monoclinic In2Ga2GeO8 (C2/m), -2% biaxial strain in the (001) plane by MACE-MPA-0 (machine-learned potential) → atomic volume 12.6 Å3/atom
cubic AgBC4N4 (P-43m), at 6 GPa by HSE06 → atomic volume 17.1 Å3/atom
cubic Rh7Cd (Fm-3m) by HSE06 (remark: doubtful: the k-mesh, or the interpolation on it, may be too coarse) → DOS within ~0.2 eV of EF 0.691 states/eV per atom
H2CdF4 (C2/m) by SCAN0 → computed Eg^dir 7.760 eV